Simulation summary

At the HSEsol level, AgCu<sub>3</sub>Cl<sub>4</sub> (space group I-42m) shows a computed electronic band gap of 2.11 eV. At the r2SCAN meta-GGA level, InZnY<sub>2</sub> (space group P4/mmm) (+2.4% [001] uniaxial strain) (remark: without LO-TO splitting) shows a highest-frequency Γ mode without LO–TO splitting of 149 1/cm. According to HSE12s, TaNi2Ga (space group Fm-3m) has an electronic density of states near the Fermi level (within about 0.2 eV) of 0.321 states/eV per atom and a ⟨v<sub>F</sub>⟩ of 5.618 10⁵ m/s. According to DFT (PBEsol), IrLuF<sub>6</sub> (space group R-3) has a lowest ω<sub>opt</sub>(Γ) (< 0 if imaginary) of 84.32 1/cm. According to DFT (PBEsol), SrNiTeO6 (space group P312) (remark: doubtful) has a relative permittivity ε<sub>r</sub> (electronic contribution, averaged over directions) of 5.471 and a static refractive index n(0) averaged over directions of 2.339. At the DFT (PBEsol) level, Al<sub>6</sub>GaInN<sub>8</sub> (space group P3m1) shows a hole effective mass m<sub>h</sub>* harmonically averaged over directions of 0.784 mₑ, a shear modulus (VRH average) of 102.1 GPa, a VRH Young's modulus of 259.3 GPa, a c<sub>11</sub> of 337.3 GPa and a c<sub>12</sub> of 124.8 GPa. At the rev-vdW-DF2 level, ZrTe2Cl2 (space group C2/m) shows a volume of 28.2 Å^3/atom. According to WC, Zn<sub>2</sub>KRbP<sub>2</sub> (space group P-3m1) has a volume of 24.6 Å^3/atom. According to r2SCAN meta-GGA, magnesium sulfate (MgSO<sub>4</sub>) (space group I4<sub>1</sub>/amd) has a c<sub>33</sub> of 277.0 GPa, a c<sub>44</sub> of 60.44 GPa, a Poisson's ratio (Hill) of 0.281, a v<sub>L</sub> (polycrystal) of 7.278 km/s, a speed of sound (shear waves, polycrystal) of 4.016 km/s and a Debye temperature (elastic) of 617.3 K. At the SevenNet-l3i5 (machine-learned potential) level, Bi<sub>4</sub>O<sub>7</sub> (space group P-1) ((100)-plane biaxial strain: -1.5%) shows a strain energy of 3.619 meV/atom and a ⟨σ<sub>∥</sub>⟩ (tension positive) of -2.490 GPa. According to PBEsol+SOC, MoSn<sub>2</sub>SiO<sub>6</sub> (space group R3) has an electronic density of states near the Fermi level (within about 0.2 eV) of 0.452 states/eV per atom, a max. atomic spin moment m<sub>s</sub> of 1.579 Bohr magnetons and a max. abs. orbital moment on a single atom of 0.089 Bohr magnetons. At the r2SCAN meta-GGA level, Au<sub>2</sub>Zr<sub>3</sub>Hf (space group P4mm) shows a formation energy of -0.46 eV per atom. According to optB88-vdW, Ni<sub>10</sub>CoMn (space group C2/m) has a magnetization M of 0.90 Bohr magnetons per atom. According to HSE06 hybrid DFT, ZnGaNO (space group Pmc21) has a computed electronic band gap of 2.65 eV. According to DFT (PBEsol), zinc tantalate (ZnTa<sub>2</sub>O<sub>6</sub>) (space group C2) (remark: doubtful) has an electron effective mass m* of 1.04 mₑ. According to r2SCAN meta-GGA, NbSi<sub>5</sub>C<sub>4</sub>Ge<sub>2</sub> (space group P3m1) has an electronic density of states near the Fermi level (within about 0.4 eV) of 0.273 states/eV per atom. According to DFT (PBEsol), GaNiMn (space group P6<sub>3</sub>/mmc) has a volume of 12.1 Å^3/atom. According to r2SCAN meta-GGA, VW2MoSi8 (space group Pmmm) has an electrical resistivity at 300 K of 26.0 μΩ cm. At the DFT (PBEsol) level, CdCa<sub>2</sub>TeO<sub>6</sub> (space group Fm-3m) (remark: doubtful) shows a hole effective mass m<sub>h</sub>* harmonically averaged over directions of 1.214 mₑ. At the DFT (PBEsol) level, NdKSe<sub>2</sub> (space group R-3m) (remark: without LO-TO splitting) shows a highest-frequency Γ mode without LO–TO splitting of 168 1/cm. At the SCAN+rVV10 level, Al<sub>2</sub>Mg<sub>6</sub>N (space group Fm-3m) shows a volume of 17.9 Å^3/atom. According to DFT (PBEsol), Cs2NaGaBr6 (space group Fm-3m) has a static k value of 9.4. At the DFT (PBEsol) level, AuHgRbS<sub>2</sub> (space group Cmme) shows an electron effective mass m* of 0.40 mₑ. According to DFT-LDA, MgSrPO<sub>4</sub>F (space group C2/c) (remark: doubtful) has a hole effective mass m<sub>h</sub>* harmonically averaged over directions of 2.653 mₑ.